DFT results

a hydrogen-like model (on r2SCAN's band mass) gives Si on Al's site in GaAl3N4 (Pm) (remark: a hydrogen-like estimate) an EC − ED of 0.05 eV and an energy separation between the deepest defect level and the nearest band edge of 0.05 eV.